Simulation summary

Q: What does r²SCAN+rVV10 with HSE06 band edges give for Cu3Au(111) on a β-silicon nitride-type Si3N4(0001) substrate?
A: The Ec − EF at the interface is 3.93 eV.

Task: estimate the r²SCAN+rVV10 with HSE06 band edges result for the bcc Cr(100)/cubic GaN(100) interface (remark: this method failed a lab check: a barrier's change between two metals on one substrate).
Answer: Ec − EF at the interface 0.98 eV and EF − Ev at the interface 2.03 eV
In the lab, Cr on GaN shows a Schottky barrier for electrons of 0.53 eV.

Q: What does r²SCAN+rVV10 with HSE06 band edges give for Pm-3m LaZn(110) on Pnma ScAlO3(001) (remark: this method failed a lab check: a barrier's change between two metals on one substrate)?
A: The Ec − EF at the interface is 2.31 eV and the EF − Ev at the interface is 4.23 eV.

Q: What does r²SCAN+rVV10 with HSE06 band edges give for the pyrite-type CuS2(100)/tetragonal RbAlF4(001) interface (remark: this method failed a lab check: a barrier's change between two metals on one substrate)?
A: The Ec − EF at the interface is 7.41 eV and the EF − Ev at the interface is 2.25 eV.